## reaction Ni(iPr-amd)2* + H* → Ni(iPr-amd)* + HiPr-amd* on Ni/Si-terminated NiSi(111) precovered with 2.6 H per nm², 1.54 nm² cell, HiPr-amd: N,N'-diisopropylacetamidine, iPr-amd: N,N'-diisopropylacetamidinate
harmonic transition-state theory on rev-vdW-DF2 results
remark: this method missed its lab check on clean surfaces' barriers; the layer rearranges into a higher form than its reference, and a lower one may exist; a lower path may have been missed; may be too fast, as any rise to the separated fragments isn't counted
log10 of the forward rate constant in s⁻¹ (200 °C, per site at unit coverages): 6.3
log10 of the forward rate constant in s⁻¹ (300 °C, per site at unit coverages): 7.5
log10 of the forward rate constant in s⁻¹ (400 °C, per site at unit coverages): 8.3

## Fe_2 on clean GaAs(110), lowest heaped or upright form
r²SCAN+rVV10 results
remark: an atom lies within the surface
shortest Fe-Fe distance within the cluster: 2.41 Å
shortest distance to a surface Ga atom: 2.43 Å
net Bader charge on the cluster: 0.90 e
net Hirshfeld spin moment on the cluster: 5.8 μB
adhesion energy against the free cluster frozen in this shape (positive if bound): 4.04 eV

## freestanding Hf0.5Zr0.5O2 membrane with (011) faces and 16 cation layers, derived from the polar oIII polymorph (Pca2_1), polar axis c, Hf and Zr in alternate planes, bare
LDA on r²SCAN+rVV10 geometries results
remark: not checked against measurements; unsure, as the film's gap is nearly or fully closed in r2SCAN+rVV10; it may have no barrier to the lower form; only metastable
vacuum level at the polarization's positive face minus that at its negative face: -3.94 eV

## In-Ga-O in the amorphous phase (In:Ga at. ratio 1:1), O atom (bonded to 3 In and 1 Ga; 3.51 Å from the defect) at an O vacancy with one H 3.2 Å away (charge -1; as H on metal; the missing O was bonded to 3 In and 1 Ga; the metals nearest to the vacant site are Ga at 1.7 Å, In at 1.8 Å, In at 2.5 Å, Ga at 3.6 Å and Ga at 3.7 Å)
LAK on r²SCAN geometries results
remark: such values missed their lab check; a learned potential made the glass; metals trap two of the electrons, and in HSE06 such forms are almost never as stable as charge +1; the sign means little, as η is near 1
quadrupole coupling C_Q of ¹⁷O: 1.53 MHz

## aqueous-phase Si–N bond cleavage by H2O in the silicon nitride model cluster SiF3-NHSiH3, 1 further explicit water, in pure water, associative path
r²SCAN-D4/SMD//B3LYP-D4 results
remark: this method missed its lab check; the change with temperature is unreliable; ωB97M-V's Si-N barriers are far below those from measured etch rates
log10 of the Eyring rate per bond in s⁻¹ (80 °C, in pure water): 4.4
log10 of the Eyring rate per bond in s⁻¹ (160 °C, in pure water): 4.3

## In2O3 in the amorphous phase, In atom (neighbours O at 2.06, 2.08, 2.09, 2.20 and 2.29 Å; nearest metal In at 3.00 Å; 2.47 Å from the defect) at an O vacancy (charge +2; the missing O was bonded to 4 In; nearest metals In at 2.5 Å, In at 2.5 Å, In at 2.5 Å, In at 2.7 Å and In at 3.5 Å)
r²SCAN results
remark: not checked against measurements; a learned potential made the glass; without the cell's charged background, about 0.2 eV higher per unit of positive charge; with the core hole its sign may differ
initial-state In 1s binding-energy shift (relative to its element's mean in the defect-free film): 0.10 eV
initial-state In 1s binding-energy shift (relative to the same atom without the defect): 0.47 eV

## In-Zn-O in the amorphous phase (In:Zn at. ratio 1:2), O atom (bonded to 2 In and 2 Zn; 2.90 Å from the defect) at an O vacancy with one H 3.9 Å away (charge -1; as H on metal; the missing O was bonded to 1 In and 3 Zn; the metals nearest to the vacant site are In at 1.7 Å, Zn at 1.8 Å, In at 2.4 Å, In at 2.5 Å and Zn at 3.2 Å)
HSE06 on r²SCAN geometries results
remark: such values missed their lab check; a learned potential made the glass; it may ionize in a larger cell; metals trap two of the electrons, and in HSE06 such forms are almost never as stable as charge +1; includes a lasting rearrangement of the glass
quadrupole coupling C_Q of ¹⁷O: -2.98 MHz

## Ru2Al3 (I4/mmm, #139), hafnium dopant on an aluminum site (Hf_Al), the lowest of the inequivalent sites, rich limits set by the pure elements or spontaneous vacancies, ignoring other compounds
PBEsol on r²SCAN geometries results
remark: not checked against measurements
solution energy (Ru-rich, Hf from bulk Hf): -1.47 eV
solution energy (Al-rich, Hf from bulk Hf): -0.36 eV

## β-ZrF4(100) with one added ZrF4 unit, ligand transfer F* + AlCl(CH3)2 → Cl* + AlF(CH3)2, which hands Cl to the added Zr atom (originally bonded to 6 F), 1.54 nm² cell
r²SCAN+rVV10 results
length of the new Cl-Zr bond in the product: 2.35 Å

## hafnon (HfSiO4), complex of a lanthanum dopant on a hafnium site and a phosphorus dopant on a silicon site (La_Hf–P_Si), charge +1, spin 1/2, about C2v symmetry, nucleus: La with 8 O at 2.29 to 2.49 Å, part of the defect, 2.43 Å from the atom with the most spin
HSE results
remark: the isotropic part lacks core polarization
principal ¹³⁹La hyperfine value (smallest in size): 134 MHz
principal ¹³⁹La hyperfine value (middle in size): -174 MHz
principal ¹³⁹La hyperfine value (largest in size): -180 MHz

## theta-Al2O3 (C2/m, #12), complex of a nitrogen dopant on an oxygen site and an aluminum vacancy defect (N_O–Vac_Al), charge +1, spin 1/2, on the Al site with 4 O at a mean 1.77 Å and the O site with 3 Al at a mean 1.83 Å, about C1 symmetry, nucleus: Al with 6 O at 1.85 to 2.00 Å, part of the defect, 2.73 Å from the atom with the most spin
DD-PBE0 on HSE06 geometries results
remark: the isotropic part lacks core polarization
isotropic ²⁷Al hyperfine coupling a: -0.41 MHz
axial ²⁷Al hyperfine coupling b (A∥ = a + 2b): 0.76 MHz

## IrO2 (P42/mnm, #136), Mo solute, rich limits set by the pure elements or spontaneous vacancies, ignoring other compounds
RPBE on r²SCAN geometries results
remark: the same calculation in r2SCAN missed its lab check; this route is in doubt
equilibrium activation energy of diffusion by Ir vacancies, from its most stable site (Ir-rich): 5.50 eV
equilibrium activation energy of diffusion by Ir vacancies, from its most stable site (O-rich): 3.68 eV

## amorphous In-Zn oxide (In:Zn = 1:3), O atom (bonded to 4 Zn at 1.95 to 2.09 Å), defect-free, quenched sample 7
r²SCAN with semicore states results
remark: such values missed their lab check; a learned potential made the glass
quadrupole coupling C_Q of ¹⁷O: 1.91 MHz

## In-Zn-O in the amorphous phase (In:Zn at. ratio 5:1), O atom (bonded to 2 In and 1 Zn; 3.86 Å from the defect) at two interstitial H from a split H2 (charge 0; as one H on metal and a hydroxyl; the metals nearest to either H are In at 1.8 Å, Zn at 2.3 Å, Zn at 2.4 Å, In at 2.8 Å and In at 2.8 Å)
r²SCAN results
remark: not checked against measurements; a learned potential made the glass; with the core hole its sign may differ
initial-state O 1s binding-energy shift (relative to its element's mean in the defect-free film): -0.57 eV
initial-state O 1s binding-energy shift (relative to the same atom without the defect): -0.15 eV

## amorphous 4:1:1 indium-gallium-zinc oxide, O atom (bonded to 3 In; 3.47 Å from the defect) at interstitial H (charge +1; as a hydroxyl; nearest metals Zn at 2.5 Å, In at 2.6 Å, In at 2.6 Å, In at 3.3 Å and Zn at 3.4 Å)
r²SCAN results
remark: not checked against measurements; a learned potential made the glass; without the cell's charged background, about 0.2 eV higher per unit of positive charge; with the core hole its sign may differ
initial-state O 1s binding-energy shift (relative to its element's mean in the defect-free film): -0.35 eV
initial-state O 1s binding-energy shift (relative to the same atom without the defect): -0.07 eV

## NbAl3 (I4/mmm, #139), neutral aluminum vacancy defect (Vac_Al)
optB86b-vdW on r²SCAN geometries results
remark: not checked against measurements
formation energy (against bulk Al): 2.18 eV

## a Si vacancy near the interface of Al2O3 on Si(001), 8.6 Å into the Si from interface 2, the lower (001) face of Si against Al2O3, at a site bonded to 4 Si, Fermi level at the VBM of Si, against Si
HSE results
remark: one site in one model; not converged with the cell's size; not checked against measurements
formation energy (charge -3): 7.18 eV

## surface reaction WO2Cl2(ad) → WOCl2(ad) + O(ad) on the Si termination of tetragonal WSi2(112) in the presence of preadsorbed Si (14.5 atoms per nm²), 1.24 nm² cell
harmonic transition-state theory on rev-vdW-DF2 results
remark: this method missed its lab check on clean surfaces' barriers; the surface itself rearranges; the saddle has no imaginary mode on a rigid slab; the search may have missed a lower arrangement of the layer; the saddle is mainly another motion than the bond's breaking; may be too fast, as any rise to the separated fragments isn't counted
log10 of the forward rate constant in s⁻¹ (200 °C): 4.0
log10 of the forward rate constant in s⁻¹ (300 °C): 5.4
log10 of the forward rate constant in s⁻¹ (400 °C): 6.4

## clean anatase TiO2(101), C atom (bonded to 3 H and C; one of 3 alike) of intact adsorbed AlEt3, coverage 0.86 per nm²
PBEsol ΔSCF on r²SCAN+rVV10 geometries results
remark: its lab check passed, but had no case like this; at best metastable, as a reacted form is lower
core-level C 1s binding energy (from the vacuum level of the adsorbate-free surface, calibrated to one measured line): 289.48 eV

## Co/Si-terminated CoSi2(110) with adsorbed CH2CNCCH
detailed balance with unit sticking on RPBE//rev-vdW-DF2 results
remark: the same calculation in rev-vdW-DF2 missed its lab check on binding energies
log10 of the desorption rate constant in s⁻¹ (200 °C): -6.2
log10 of the desorption rate constant in s⁻¹ (300 °C): -1.5
log10 of the desorption rate constant in s⁻¹ (400 °C): 1.8

## (10-10) GaP surface (P63mc, #186), wurtzite structure, 20.0 Å slab, relaxed in the 1×1 cell, cut between atomic planes 2.22 Å apart, with Ga and P outermost on both sides
r²SCAN results
remark: on a k-mesh that may miss the band edges
computed band gap of the slab (with its surface states): 1.59 eV

## an extra Na atom in amorphous Sc2O3, charge +1, mean over cells' lowest sites
r²SCAN results
remark: a learned potential made the glass
Bader charge of Na: 0.85 e
net spin moment: 0.0 μB

## h-BN (P63/mmc), Al on B's site next to a vacancy of N, at the measured lattice, charge 0, spin 1/2, about C2 symmetry, nucleus: Al with 2 N at 1.79 Å, part of the defect, 2.19 Å from the atom with the most spin
HSE results
remark: the isotropic part lacks core polarization
isotropic ²⁷Al hyperfine coupling a: -107 MHz
axial ²⁷Al hyperfine coupling b (A∥ = a + 2b): 18.5 MHz

## Ga7AlAs8 (F-43m, #216), copper interstitial (Cu_i), an ordered alloy
r²SCAN results
remark: the guest may have taken a host atom's site
distance from the Cu atom to its nearest neighbour, As (charge -1): 2.29 Å